Calculated properties

amorphous SiO2 with 4.1 OH/nm², reaction Ru(tmm)(CO)3 → Ru(tmm)(CO)2* + CO (Ru(tmm)(CO)3 = tricarbonyl(trimethylenemethane)ruthenium) at a full inhibitor layer of methanesulfonic acid (bound by MeSO3H + OH* → CH3SO3* + H2O; 3.4 per nm²), 1.45 nm² slab cell, gas phase at 10 Pa by transition-state theory on rev-vdW-DF2//r²SCAN+rVV10 (remark: not checked against measurements; from a constrained structure, not a true saddle; one patch of a glass that a learned potential made; the constraint may raise the top; the slab has a lower form; with estimated vibrations) -> log10(r_net / s⁻¹) per site at 150 °C, competing reactions neglected -35.5, log10(r_net / s⁻¹) per site at 250 °C, competing reactions neglected -29.0, log10(r_net / s⁻¹) per site at 350 °C, competing reactions neglected -24.6
clean (0001) facet of Ru, reaction SiMe2(nOct)(NMe2) → C12H28NSi* + H* (by C-H scission; SiMe2(nOct)(NMe2) = (dimethylamino)dimethyl(octyl)silane), 1.57 nm² slab cell, gas phase at 10 Pa by transition-state theory on rev-vdW-DF2//r²SCAN+rVV10 (remark: this method missed its lab check on sticking probabilities; assumes that the H is carried off; crowded by its periodic images) -> log10(r_net / s⁻¹) per site at 150 °C, competing reactions neglected 4.2, log10(r_net / s⁻¹) per site at 250 °C, competing reactions neglected 4.2, log10(r_net / s⁻¹) per site at 350 °C, competing reactions neglected 4.2, log10(r_net / s⁻¹) per site at 450 °C, competing reactions neglected 4.1
amorphous Si3N4, surface groups: 4.3 NH2/nm² + 4.3 NH/nm², reaction [C5HF6O2]* + HfCl4 → Cl* + [C5HF6O2]HfCl3 at a full inhibitor layer of hexafluoroacetylacetone (enol) (bound by Hhfac + NH2* → C5HO2F6* + NH3; 1.7 per nm²), 1.16 nm² slab cell, gas phase at 10 Pa by transition-state theory on r²SCAN+rVV10 (remark: not checked against measurements; its edge-sharing tetrahedra may be unusually reactive; one patch of a glass that a learned potential made; the slab has a lower form; with estimated vibrations) -> log10(r_net / s⁻¹) per site at 150 °C, competing reactions neglected -12.1, log10(r_net / s⁻¹) per site at 250 °C, competing reactions neglected -9.9, log10(r_net / s⁻¹) per site at 350 °C, competing reactions neglected -8.4
amorphous Al2O3 with 7.2 OH/nm², reaction SiPh(OMe)3 → SiPh(OMe)2* + OMe* (SiPh(OMe)3 = trimethoxy(phenyl)silane), 2.22 nm² slab cell, gas phase at 10 Pa by transition-state theory on r²SCAN+rVV10 (remark: this method missed its lab check on sticking probabilities; a product has no bond to the surface, and might desorb; one patch of a glass that a learned potential made; the product can fall back, so it assumes a further step that takes 1 s; the slab has a lower form; with estimated vibrations) -> log10(r_net / s⁻¹) per site at 150 °C, competing reactions neglected -5.4, log10(r_net / s⁻¹) per site at 250 °C, competing reactions neglected -6.3, log10(r_net / s⁻¹) per site at 350 °C, competing reactions neglected -8.0, log10(r_net / s⁻¹) per site at 450 °C, competing reactions neglected -9.2
clean (110) facet of W, reaction Mo(CO)6 → Mo(CO)5* + CO* at a full inhibitor layer of butyltrihydroxysilane (bound by Si(nBu)(OH)3 → SiC4H11O3* + ½ H2; 5.4 per nm²), 1.48 nm² slab cell, gas phase at 10 Pa by transition-state theory on rev-vdW-DF2//r²SCAN+rVV10 (remark: not checked against measurements; a structure isn't fully relaxed; from a constrained structure, not a true saddle; the final products' energy is unknown; the inhibitors move aside, over an unknown barrier; with estimated vibrations) -> log10(r_net / s⁻¹) per site at 150 °C, competing reactions neglected -98.1, log10(r_net / s⁻¹) per site at 250 °C, competing reactions neglected -79.8, log10(r_net / s⁻¹) per site at 350 °C, competing reactions neglected -67.4